First-principles data

Formula & System & Functional & Remark & Result \\
\hline
clean Ru(0001) & reaction Hf(NEtMe)4 → C12H31HfN4* + H* (by C-H scission; Hf(NEtMe)4 = tetrakis(ethylmethylamido)hafnium) at a full inhibitor layer of 3-hexyne (bound by hexyne → C6H9* + ½ H2; 3.2 per nm²), less one molecule per cell,, 1.57 nm² cell, gas at 10 Pa & transition-state theory on optB88-vdW//r²SCAN+rVV10 & not checked against measurements; an unconfirmed saddle; with estimated vibrations & Arrhenius parameter E$_a$ for the rate constant from the adsorbed state at 250 °C 0.80 eV; log10 of the first-order rate constant for reaction of the adsorbed species, in s⁻¹, at 250 °C 2.1; log10 of the reactive sticking probability at 250 °C -10.5 \\
bcc tantalum & W substitutional ($\mathrm{W_{Ta}}$) & r2SCAN & the same calculation in PBEsol missed its lab check & isotropic elastic dipole (positive for lattice expansion) -3.1 eV \\